formula & symmetry & case & method & remark & result \\
\hline
aqueous [Ce(C2O4)2(H2O)4]⁻ & - & dodecahedral, doublet, ligand bound by 4 carboxyl O; ligand, in any protonation state: oxalate & B3LYP-D4/C-PCM with no outer waters & - & bond distance d(O–H) for the H with the most positive atomic charge 0.970 Å; zero-point energy 378.4 kJ/mol; CN(Ce) 8 \\
parkerite-type Bi2Ni3S2 & - & structure relaxed with r2SCAN, axes chosen so that a > b > c & r²SCAN + Boltzmann transport with a constant relaxation time & this method missed its lab check on Hall coefficients for a constant mean free path & direction-averaged initial slope dρ_H/dB of the ordinary Hall resistivity at 295 K (negative if electron-like) 3.58 ×10⁻¹⁰ m³/C \\
single gas-phase pair of neutral S and Mo atoms & - & lowest electronic state found, relative to the separated-atom limit & scalar-relativistic Hartree-Fock & not checked against measurements & interatomic potential energy U(r) at r = 0.5 Å 1251.6 eV; interatomic potential energy U(r) at r = 0.6 Å 722.3 eV; interatomic potential energy U(r) at r = 0.7 Å 447.2 eV; interatomic potential energy U(r) at r = 0.8 Å 285.0 eV; interatomic potential energy U(r) at r = 0.9 Å 182.1 eV; interatomic potential energy U(r) at r = 1 Å 116.6 eV \\
reaction Ta(N(CH3)2)2(NH2)* → Ta(N(CH3)2)2(NH)* + H* on N-terminated ε-TaN(10-11) & - & - & rev-vdW-DF2 & this method puts whole depositions too far uphill & energy change of the surface reaction, each species adsorbed on its own -1.66 eV \\
porous OSG low-k dielectric (SiCOH) with Si:CH3 = 3:2 (represented by Si27C18O45H54) & - & one N2 molecule, at the bottleneck in one periodic cell, closest contact 2.87 Å between N of the gas and H of the glass, opening centred 2.7 Å from the nearest atom of the undisturbed structure & PBE0-D3(BJ) on r²SCAN+rVV10 geometries & not checked against measurements; the glass is a bond-switching model; the top is approximate, as no saddle converged & activation energy of permeability (peak of the lowest-barrier path across the glass, gas-phase reference) -0.15 eV; diffusion energy barrier ΔE_diff (top of the easiest pathway through the glass, with the lowest-energy site as zero) 0.06 eV \\
C2H6/Si(100)-(2×1)-H (one H bonded to each dimer atom) & - & undissociated, 0.85 molecules/nm² & r²SCAN+rVV10 & not checked against measurements & adsorption energy, defined as E(adsorbate/surface) − E(surface) − E(free adsorbate) -0.18 eV \\
a-SiO2 (4.1 OH/nm²) & - & (1,3-cyclohexadiene)(p-cymene)ruthenium adsorbed, surface cell area 1.45 nm² & transition-state theory on rev-vdW-DF2//r²SCAN+rVV10 & not checked against measurements; one patch of a glass that a learned potential made; the slab has a lower form & Arrhenius parameter Ea of molecular desorption at 250 °C 0.99 eV; base-10 logarithm of the rate constant for desorption of the intact molecule in s⁻¹ at 150 °C 7.2; base-10 logarithm of the rate constant for desorption of the intact molecule in s⁻¹ at 250 °C 9.5; base-10 logarithm of the rate constant for desorption of the intact molecule in s⁻¹ at 350 °C 11.0; base-10 logarithm of the rate constant for desorption of the intact molecule in s⁻¹ at 450 °C 12.1 \\
amorphous AlOF & - & reaction Al(CH3)2* + F* + Al(CH3)3(g) → Al(CH3)3* + AlF(CH3)2(g) at a top Al atom (originally bonded to 4 F and 2 O), rebuilt surface structure, A_cell = 1.39 nm² & HSE06-D3(BJ)//r²SCAN+rVV10 & not checked against measurements; a state may be metastable; one site of one small amorphous model & ΔE_rxn for the ligand-uptake step 1.71 eV \\
amorphous Si3N4 with 4.3 NH2 and 4.3 NH per nm² & - & reaction N-H* + Ta(NMe2)5 → N-Ta(NMe2)4* + HNMe2 (Ta(NMe2)5 = pentakis(dimethylamido)tantalum), 1.16 nm² cell, gas at 10 Pa & transition-state theory on ωB97M-V//r²SCAN+rVV10 & r2SCAN+rVV10 missed its lab check on sticking probabilities; its edge-sharing tetrahedra may be unusually reactive; one patch of a glass that a learned potential made; the slab has a lower form & log10(r_net / s⁻¹) per site at 150 °C, competing reactions neglected 2.3; log10(r_net / s⁻¹) per site at 250 °C, competing reactions neglected 1.2; log10(r_net / s⁻¹) per site at 350 °C, competing reactions neglected 0.4; log10(r_net / s⁻¹) per site at 450 °C, competing reactions neglected -0.1 \\
low-density amorphous structure of InGaZnO4 at 5.24 grams per cubic centimetre & - & H atom (of a hydroxyl; nearest O at 0.975 and 1.92 Å; its O has Zn at 2.01 Å (which has 4 O), Zn at 2.06 Å (5 O), In at 2.45 Å (6 O)) at interstitial H (charge -1; as a hydroxyl; nearest metals Ga at 2.4 Å, Zn at 2.5 Å, Zn at 2.5 Å, In at 2.6 Å and In at 3.1 Å) & r2SCAN & such values missed their lab check, which had only other elements; a learned potential made the glass; metals trap two of the electrons, and in HSE06 such forms are almost never as stable as charge +1; includes a lasting rearrangement of the glass & NQCC C_Q for ²H 0.258 MHz; ηQ 0.03 \\
gaseous Fe(CO)4(NH3) & - & name: amminetetracarbonyliron & ωB97M-V//ωB97X-D3(BJ) & - & cation relaxation energy (E_relaxed − E_neutral geometry) -0.88 eV; E_anion(relaxed, weakly bound fragments) − E_anion(neutral geometry) -1.05 eV \\
θ-Al2O3 & #12 & oxygen vacancy defect, charge -1, spin 1/2, on the O site with 3 Al at a mean 1.79 Å, about Cs symmetry, nucleus: O with 4 Al at 1.79 to 2.07 Å, 2.07 Å from the atom with the most spin, mean of 2 alike & HSE06 & - & Np↑ − Np↓ in the atom's PAW sphere 0.015 electrons \\
a-HfO2 with 6.7 OH/nm² & - & etch step *Hf + *OH + HI(g) → *Hf-I + H2O(g) (HI turning OH into H2O), 1.19 nm² supercell & HSE06-D3(BJ)//r²SCAN+rVV10 & not checked against measurements; one patch of a glass that a learned potential made & energy change of reaction, separated reactants to products after desorption -0.80 eV; overall reaction energy at the most favorable site found, separated reactants to separated products -0.87 eV; energy change from the separated reactants to the products as adsorbed, desorption not included -1.56 eV; reaction energy of the product desorption step 0.76 eV \\
amorphous Ga2O3 & - & Ga atom (bonded to 4 O; 3.28 Å from the defect) at an O vacancy holding one H (charge -1; as H on metal; the missing O was bonded to 3 Ga; nearest metals Ga at 1.1 Å, Ga at 1.6 Å, Ga at 2.5 Å, Ga at 3.1 Å and Ga at 3.4 Å) & r2SCAN & not checked against measurements; a learned potential made the glass; metals trap two of the electrons, and in HSE06 such forms are almost never as stable as charge +1; without the cell's charged background, about 0.2 eV higher per unit of positive charge; with the core hole its sign may differ & Ga 1s XPS binding energy shift (initial-state approximation) referenced to the mean of all Ga sites in the defect-free film 0.03 eV; initial-state Ga 1s core-level binding energy shift relative to the same atom in the defect-free structure 0.13 eV \\
O vacancy defect near the interface of an amorphous Al2O3 film with a β-Ga2O3(-201) substrate & - & 1.1 Å into the amorphous Al2O3 from interface 1, total charge +2, reaction: H in the O vacancy + H on a nearby anion → the vacancy + H2 & r2SCAN & one path at one site in one model; the reactants have a lower arrangement; not checked against measurements & forward activation energy 0.41 eV \\
wurtzite OZn & - & complex formed by a copper atom occupying a zinc lattice site and a zinc vacancy defect, charge +1, spin 2, about C1 symmetry, nucleus: Cu with 4 O at 1.82 to 1.94 Å, part of the defect and with the most spin & r²SCAN on HSE06 geometries & transition-metal guests' couplings missed their lab check; the ground state is unsure; sensitive to the k-mesh; the orbital term is left out, and may be large & b(⁶³Cu) in A∥ = a + 2b -12.7 MHz \\